Within DFT-PBEsol, Sn3Ge2Si (space group Pmm2, #25) is found to have a density of electronic states g(E) within roughly 0.4 eV on either side of the Fermi level of 0.120 states/eV per atom. The (11-20) surface of CaLa2Ir (space group R-3m) (4.1 Å film) was studied in DFT-HSE06, where its density of electronic states g(E) within roughly 0.2 eV on either side of the Fermi level equals 0.902 states/eV per atom. HgCs (space group P-1, #2) was studied in DFT-HSE06, where its density of electronic states g(E) within roughly 0.4 eV on either side of the Fermi level equals 0.608 states/eV per atom. Within r2SCAN+SOC, Ga4NiCa (space group Pmma, #51) is found to have a density of electronic states g(E) within roughly 0.4 eV on either side of the Fermi level of 0.288 states/eV per atom. Cu2Au2NiCo3N2 (space group Fmmm, #69) was studied in DFT-r2SCAN, where its volume per atom equals 11.5 Å³/atom. Within DFT-HSE06, the (100) facet of AuPd3 (space group I4/mmm, #139) (5.9 Å film) (remark: doubtful: it includes the strain energy of another functional's geometry) is found to have a surface energy σ of 1.40 J m-2. ordered Ga0.75Al0.25N (space group P3m1, #156) was studied in DFT-r2SCAN, where its unit cell dimension a equals 3.167 Å and its lattice parameter c equals 20.58 Å. Within optB88-vdW, CuAgBrCl3 (space group P1) (remark: doubtful: it includes the strain energy of another functional's geometry) is found to have a formation energy from the elements of -0.64 eV/atom. Within DFT-r2SCAN, Pb substituting for Ag (site 1 of 5) in Au3Ag12Cu (space group P4/mmm) (1 in 24) is found to have an average distance from the impurity site to the 12 nearest atoms of 2.919 Å and an atomic volume change ΔΩ/Ω_0 of 1.737 %. Within DFT-r2SCAN, the neutral point defect v_Ga (site 4 of 4) in ordered In0.375Ga0.625P0.25As0.75 (space group C2, #5) (32-atom cell) is found to have an average outward displacement of the defect's nearest neighbors of -0.090 Å and a maximum displacement of a host atom from its unrelaxed position of 0.333 Å. Within DFT-PBEsol, Ga3B3NAs5 (space group P2, #3) is found to have a theoretical HOMO-LUMO energy gap ΔE_HL of 0.000 eV. Within SOGGA, the point defect Bi_Sn in Al4SnO7 (space group Pmn21, #31) (1 in 4) (remark: doubtful: differences from other cells or methods may come from unequal k-meshes, smearings or other settings) is found to have a maximum spin magnetic moment on a single atom of 0.404 Bohr magnetons. Within DFT-r2SCAN, Mo2VTiO10 (space group P4, #75) is found to have a maximum spin magnetic moment on a single atom of 0.942 Bohr magnetons. Within DFT-HSE06, RuW3Ni2Cu2Al8 (space group Fmmm) is found to have a theoretical band gap E_g of 0.00 eV. Zr3C2O (space group C2/m, #12) was studied in DFT-PBEsol, where its Debye temperature derived from elastic moduli equals 662.9 K. The neutral point defect Bi_Pt (11-fold site) in Pt5SiBi (space group P4/mmm, #123) (28-atom cell) was studied in DFT-PBEsol, where its density of electronic states g(E) within roughly 0.4 eV on either side of the Fermi level equals 0.451 states/eV per atom. ordered Ba0.75Sr0.25O (space group Cmmm, #65) was studied in DFT-HSE06, where its Debye temperature derived from elastic moduli equals 324.6 K. In substituting for Al (next to 6 Al, 2 Cu, 4 Ni and 2 Pt) in PtNi2Cu3Al6 (space group I4mm) (8.33% In) was studied in DFT-PBEsol, where its density of electronic states g(E) within roughly 0.4 eV on either side of the Fermi level equals 0.252 states/eV per atom. β-Ge3N4 was studied in SOGGA, where its theoretical max. energy gap near E_F equals 2.173 eV and its theoretical HOMO-LUMO energy gap ΔE_HL equals 2.173 eV. As measured, AgInS2 (chalcopyrite, I-42d) has a density of 5 g/cm³ (low-temperature form). Within DFT-PBEsol, AgInS2 (space group C2/m) is found to have a mass per unit volume of 5.052 g/cm3, an average nearest-neighbor distance of 2.390 Å and an average distance from S to its 4 nearest neighbors of 2.537 Å. Within DFT-r2SCAN, the neutral point defect Bi_Ca in ordered Sr0.5Ca0.5Bi3 (space group P4/mmm, #123) (32-atom cell, from the pure elements) is found to have an E_form of 3.25 eV. Within PET-OMat-S (machine-learned potential), FeMoV2 (space group Pmma, #51) is found to have a bulk modulus B of 204 GPa. Within r2SCAN+D3(BJ), InSbCl6 (space group P312, #149) is found to have a unit cell dimension a of 6.597 Å and a lattice parameter c of 6.029 Å. Within EAM (force field), Ni3Ti7 (space group P63mc, #186) is found to have a lowest Γ-point phonon frequency excluding acoustic modes (imaginary reported as negative) of 65.67 cm⁻¹. Within SG4, the point defect In_Sn (next to 1 Bi and 5 Sb) in BiSn5Sb4 (space group Fmmm, #69) (1 in 15) is found to have a density of electronic states g(E) within roughly 0.4 eV on either side of the Fermi level of 0.521 states/eV per atom. Within HISS, a (001) film of HfCoAl2 (about 13 Å thick (on the ordered crystal's own axes), with In for the outermost Al) is found to have a workfunction of 3.78 eV. Within DFT-PBEsol, the neutral point defect Va_Te (site 4 of 4) in ReVMo2Te8 (space group Imm2, #44) (24-atom cell) is found to have a maximum spin magnetic moment on a single atom of 0.000 Bohr magnetons. Within MACE-MPA-0 (machine-learned potential), AuPt2Hf (space group P4/mmm, #123) is found to have a bulk modulus B of 198 GPa. Within DFT (LDA), AgCuAl6 (space group Fm-3m) (remark: doubtful) is found to have a density of electronic states g(E) within roughly 0.4 eV on either side of the Fermi level of 0.388 states/eV per atom. The (010) facet of In2Rb2As2O (space group C2/m, #12) (8.6 Å film) was studied in DFT-PBEsol, where its EA equals 3.27 eV. Within DFT-r2SCAN, the (100) facet of AgPd2Ca2 (space group Immm, #71) (8.9 Å film) is found to have a workfunction of 3.24 eV. MoTaAs2 (space group P-3m1, #164) was studied in DFT-PBEsol, where its volume per atom equals 16.3 Å³/atom.